Simulation summary

Compound	Space group	Case	Theory	Remark	Result
MgLu2S4 thiospinel	-	+3.6% biaxial strain in the (001) plane	DFT-PBEsol	-	strain energy per atom 12.85 meV atom⁻¹; average of the two in-plane principal stresses (tension taken as positive) 2.453 GPa
LaCrGe2	Cmcm	+1.12% shear strain between [100] and [001]	MACE-MPA-0 (machine-learned potential)	-	strain energy per atom 0.038 meV atom⁻¹; shearing stress 0.051 GPa
InTe	P63/mmc	+1.6% uniaxial strain along [11-20], other dimensions held	CHGNet 0.3.0+D3(BJ) (machine-learned potential)	-	strain energy per atom 0.406 meV atom⁻¹; uniaxial tensile stress (negative in compression) 0.224 GPa
karrooite (magnesium dititanate)	-	+1.5% biaxial strain in the (001) plane	DFT-PBE	-	strain energy per atom 5.308 meV atom⁻¹; average of the two in-plane principal stresses (tension taken as positive) 5.041 GPa
γ′-Ni3Al	Pm-3m	+2.4% uniaxial strain along [001]	MACE-MPA-0 (machine-learned potential)	-	strain energy per atom 2.018 meV atom⁻¹; uniaxial tensile stress (negative in compression) 2.651 GPa
CdZnSeTe	R3m	+1.2% biaxial strain in the (10-10) plane	DFT-PBE	-	strain energy per atom 1.755 meV atom⁻¹; average of the two in-plane principal stresses (tension taken as positive) 0.810 GPa
InGaS2	-	sheet, -2% biaxial strain in its plane	DFT-PBEsol	-	strain energy per atom 7.702 meV atom⁻¹; average in-plane stress σ2D (+ tensile, − compressive) -2.050 N/m
Ga3Al4P2As5	Cm	-3% biaxial strain in the (010) plane	PET-OMat-S (machine-learned potential)	-	strain energy per atom 19.25 meV atom⁻¹; average of the two in-plane principal stresses (tension taken as positive) -4.572 GPa
RuIr	P-6m2	-0.5% biaxial strain in the (10-10) plane	PET-OMat-S (machine-learned potential)	-	strain energy per atom 1.347 meV atom⁻¹; average of the two in-plane principal stresses (tension taken as positive) -3.118 GPa
W2MoSi6	C222	+1.5% uniaxial strain along [100]	DFT-PBE	-	strain energy per atom 3.371 meV atom⁻¹; uniaxial tensile stress (negative in compression) 5.221 GPa
rutile tantalum(IV) oxide	-	+2.25% shear strain between [001] and [100]	PET-OMat-S (machine-learned potential)	-	strain energy per atom 1.795 meV atom⁻¹; shearing stress 2.101 GPa
LuSi2NbO8	I-4m2	-3% biaxial strain in the (001) plane	DFT-PBE	-	strain energy per atom 23.71 meV atom⁻¹; average of the two in-plane principal stresses (tension taken as positive) -12.03 GPa
HfZrSi2O8	I-4m2	+4.5% biaxial strain in the (001) plane, other dimensions held	SevenNet-l3i5 (machine-learned potential)	-	strain energy per atom 52.15 meV atom⁻¹; average of the two in-plane principal stresses (tension taken as positive) 14.38 GPa
Ti2ZrMoSi4	Pm	-1% uniaxial strain along [001]	PET-OMAD-S (machine-learned potential)	-	strain energy per atom 0.806 meV atom⁻¹; uniaxial tensile stress (negative in compression) -1.695 GPa
Ba2ZrTiO6	P4mm	+1% biaxial strain in the (001) plane	PET-OMAD-S (machine-learned potential)	-	strain energy per atom 2.619 meV atom⁻¹; average of the two in-plane principal stresses (tension taken as positive) 3.034 GPa
Ag3Cu4Al3	P3m1	+4.5% biaxial strain in the (0001) plane, other dimensions held	EAM (force field)	-	strain energy per atom 44.14 meV atom⁻¹; average of the two in-plane principal stresses (tension taken as positive) 9.062 GPa
Mn2SeTe	P-6m2	+1.6% biaxial strain in the (0001) plane	PET-OMat-S (machine-learned potential)	-	strain energy per atom 2.111 meV atom⁻¹; average of the two in-plane principal stresses (tension taken as positive) 0.848 GPa
SnGe3	P6_3mc	+0.5% biaxial strain in the (0001) plane	MACE-MPA-0 (machine-learned potential)	-	strain energy per atom 0.481 meV atom⁻¹; average of the two in-plane principal stresses (tension taken as positive) 0.581 GPa
yttrium orthoniobate	P2_1	-3% biaxial strain in the (001) plane, other dimensions held	PET-OMat-S (machine-learned potential)	-	strain energy per atom 28.48 meV atom⁻¹; average of the two in-plane principal stresses (tension taken as positive) -12.90 GPa
molybdenum(IV) telluride	-	two-dimensional (2D) nanosheet, -1.2% biaxial strain in its plane	DFT-PBE	-	strain energy per atom 3.752 meV atom⁻¹; average in-plane stress σ2D (+ tensile, − compressive) -1.289 N/m
FeCoB2	Pmn2_1	-1.5% uniaxial strain along [010]	CHGNet 0.3.0 (machine-learned potential)	-	strain energy per atom 0.785 meV atom⁻¹; uniaxial tensile stress (negative in compression) -1.935 GPa
molybdite (molybdic oxide)	-	+1% uniaxial strain along [100]	rev-vdW-DF2	-	strain energy per atom -0.068 meV atom⁻¹; uniaxial tensile stress (negative in compression) 0.232 GPa
MgAl2O4	Imma	-1.2% biaxial strain in the (010) plane	DFT-PBE	-	strain energy per atom 3.652 meV atom⁻¹; average of the two in-plane principal stresses (tension taken as positive) -5.150 GPa
LiFeN	P6_3mc	+0.75% uniaxial strain along [0001]	MACE-MPA-0 (machine-learned potential)	doubtful: it relaxed to a cell whose proportions differ from the given one's by over 8%	strain energy per atom 0.180 meV atom⁻¹; uniaxial tensile stress (negative in compression) 0.735 GPa
Zn2SSe	P-4m2	+3% biaxial strain in the (100) plane, other dimensions held	DFT-PBEsol	-	strain energy per atom 17.51 meV atom⁻¹; average of the two in-plane principal stresses (tension taken as positive) 4.429 GPa
Bi2Te2S	R-3m	+2.4% biaxial strain in the (0001) plane	PBEsol+D3(BJ)	-	strain energy per atom 7.729 meV atom⁻¹; average of the two in-plane principal stresses (tension taken as positive) 1.710 GPa
Ag3Cu3Sn2	Pmm2	-2% biaxial strain in the (001) plane	DFT-PBEsol	-	strain energy per atom 4.590 meV atom⁻¹; average of the two in-plane principal stresses (tension taken as positive) -2.148 GPa
Ti2CN	P3m1	-2.4% uniaxial strain along [0001]	GFN1-xTB (tight binding)	-	strain energy per atom 5.387 meV atom⁻¹; uniaxial tensile stress (negative in compression) -7.904 GPa
NiHI	P63/mmc	-1.5% uniaxial strain along [0001]	PET-OMAD-S (machine-learned potential)	-	strain energy per atom 1.726 meV atom⁻¹; uniaxial tensile stress (negative in compression) -2.217 GPa
Mg2ZnO3	P-3m1	-3% uniaxial strain along [0001], other dimensions held	SevenNet-0 (machine-learned potential)	-	strain energy per atom 7.795 meV atom⁻¹; uniaxial tensile stress (negative in compression) -8.604 GPa
Cs2Ag4Cl4IBr	Pm	-2.4% uniaxial strain along [001], other dimensions held	DFT-PBEsol	-	strain energy per atom 0.472 meV atom⁻¹; uniaxial tensile stress (negative in compression) -0.215 GPa
W2VCrN4	Pmm2	-1% uniaxial strain along [100]	MACE-MPA-0 (machine-learned potential)	-	strain energy per atom 1.308 meV atom⁻¹; uniaxial tensile stress (negative in compression) -4.544 GPa